DFT-r2SCAN run on InGaZnO4 in the amorphous phase, Ga atom (bonded to 4 O; to 5 O without the defect; 2.92 Å from the defect) at an O vacancy holding one H (charge -1; as H on metal; the missing O was bonded to 1 Ga and 3 Zn; nearest metals Zn at 1.8 Å, Zn at 1.9 Å, Zn at 2.0 Å, Ga at 3.0 Å and In at 3.3 Å) (remark: not checked against measurements; a learned potential made the glass; it may ionize in a larger cell; metals trap two of the electrons, and in HSE06 such forms are almost never as stable as charge +1; without the cell's charged background, about 0.2 eV higher per unit of positive charge; with the core hole its sign may differ) finished: initial-state Ga 1s binding-energy shift (relative to its element's mean in the defect-free film) = 0.00 eV, initial-state Ga 1s binding-energy shift (relative to the same atom without the defect) = -0.10 eV